First-principles data

* YNbSi [I4/mmm], (100) surface, 7.9 Å film: BEEF-vdW (remark: doubtful: it includes the strain energy of another functional's geometry) specific surface energy 1.86 J/m2